First-principles data

At the PBEsol level, Ni60Al15N25 as a non-crystalline solid (rapid quench from the liquid, moments initialised ferromagnetically) (remark: some light atoms bonded to each other; a learned potential made the glass) shows a shortest distance from Al to the nearest Al of 2.61 Å, a shortest distance from Al to the nearest N of 1.81 Å, a shortest distance from Al to the nearest Ni of 2.28 Å, a shortest distance from N to the nearest N of 1.31 Å, a shortest distance from N to the nearest Ni of 1.75 Å and a shortest distance from Ni to the nearest Ni of 2.31 Å.